{"compound": "ε-tantalum nitride", "space_group": "P6̄2m", "method": "r2SCAN + SOC", "remark": "The undoped crystal's own electrons and holes change the coefficient by 10 μV/K or more up to 10²⁰ per cm³ at 300 K, up to 10²¹ at 600 K and up to 10²¹ at 900 K, and the second set's often at heavier doping and lower temperature too. Those values, of which some even have their sign reversed, hang on the overlap, and on giving electrons and holes the same relaxation time. r2SCAN can close a real gap. HSE06 gives these bands no gap", "undoped conductivity over relaxation time (300 K) [×10¹⁸ per Ω m s]": 210, "undoped conductivity over relaxation time (600 K) [×10¹⁸ per Ω m s]": 210, "undoped conductivity over relaxation time (900 K) [×10¹⁸ per Ω m s]": 210}
{"compound": "AgPS", "space_group": "Pnma", "method": "HSE06 + SOC", "undoped conductivity over relaxation time (600 K) [×10¹⁸ per Ω m s]": 0.0020, "undoped conductivity over relaxation time (900 K) [×10¹⁸ per Ω m s]": 0.058}
{"compound": "HgGaSbTe", "space_group": "R3m", "method": "HSE06 + SOC", "undoped conductivity over relaxation time (300 K) [×10¹⁸ per Ω m s]": 0.26, "undoped conductivity over relaxation time (600 K) [×10¹⁸ per Ω m s]": 0.86, "undoped conductivity over relaxation time (900 K) [×10¹⁸ per Ω m s]": 1.7}
{"compound": "cadmium orthotellurate", "space_group": "R3̄", "method": "r2SCAN + SOC", "remark": "The undoped crystal's own electrons and holes change the coefficient by 10 μV/K or more up to 10¹⁸ per cm³ at 900 K, and the second set's often at heavier doping and lower temperature too. Those values hang on the gap, and on giving electrons and holes the same relaxation time. r2SCAN usually makes a gap too narrow. HSE06 gives these bands a gap of 2.44 eV", "undoped conductivity over relaxation time (900 K) [×10¹⁸ per Ω m s]": 0.0036}